LDA run on CrNi₂Ga (P4/mmm) finished: D(E) averaged from about 0.2 eV below to about 0.2 eV above EF = 0.772 states/eV per atom, average Fermi velocity = 2.807 10⁵ m/s, DOS spin polarization near EF = 15.95 %, Voigt–Reuss–Hill shear modulus = 78.88 GPa, modulus of elasticity (Hill average) = 209.3 GPa, elastic stiffness coefficient c11 = 260.0 GPa
r²SCAN run on InBiS₂ (C2/m) finished: D(E) averaged from about 0.2 eV below to about 0.2 eV above EF = 0.139 states/eV per atom
PBEsol run on BePb₃S₃Se (Pmmm) finished: D(E) averaged from about 0.2 eV below to about 0.2 eV above EF = 0.113 states/eV per atom
r²SCAN run on D019 WCo3 (P63/mmc), spins alternating (0001) planes finished: D(E) averaged from about 0.2 eV below to about 0.2 eV above EF = 0.827 states/eV per atom, largest local magnetic moment (spin contribution) = 0.306 μ_B
PBEsol run on Co₃Mo₃Pt₂ (Pmm2) finished: D(E) averaged from about 0.2 eV below to about 0.2 eV above EF = 1.002 states/eV per atom, DOS spin polarization near EF = 4.85 %, largest local magnetic moment (spin contribution) = 0.776 μ_B
PBEsol run on ordered BaZn₀.₅Mg₀.₅ (Imm2) finished: D(E) averaged from about 0.2 eV below to about 0.2 eV above EF = 1.009 states/eV per atom, average Fermi velocity = 3.268 10⁵ m/s
rMS-RPBEl run on PuGa₂ (P6/mmm) finished: D(E) averaged from about 0.2 eV below to about 0.2 eV above EF = 1.677 states/eV per atom, average Fermi velocity = 1.611 10⁵ m/s, DOS spin polarization near EF = 66.49 %, largest local magnetic moment (spin contribution) = 5.344 μ_B
r²SCAN run on Rh3PtCu4 (P2/m) finished: D(E) averaged from about 0.2 eV below to about 0.2 eV above EF = 0.825 states/eV per atom